Computed values

Q: What does PBEsol+D3 give for the (010) surface of Al2PN in Cm (5.2 Å film)?
A: The ionisation energy is 5.38 eV.

Q: What does BLYP give for the (112̄0) surface of Ca₃STe₂ in P3̄m1 (8.6 Å slab)?
A: The ionisation energy is 4.27 eV.

Task: estimate the HSE12+SOC result for the (010) surface of Pb3SnSSe3 in Cm (4.2 Å film).
Answer: ionisation energy 5.28 eV

Q: What does BLYP give for the S_Se defect (3-fold site) in a sheet of Bi₂Se₂Te (12.5% S doping) (remark: doubtful)?
A: The ionisation energy is 5.11 eV.

Q: What does r2SCAN+D3(BJ) give for the (010) surface of CdAuCs₂O in P2₁/m (9.7 Å slab)?
A: The ionisation energy is 2.43 eV.

Q: What does DFT-PBEsol give for the (101̄0) surface of NaRb₂P in P6₃/mmc (4.6 Å slab)?
A: The ionisation energy is 1.80 eV.

Q: What does DFT-r2SCAN give for the (100) surface of Al₂Ga₄AsSb₅ in C2 (12.8 Å slab)?
A: The ionisation energy is 4.88 eV.

Task: estimate the DFT-HSE06 result for the (010) surface of CsBC2F8 in P21/m (3.8 Å film).
Answer: ionisation energy 8.26 eV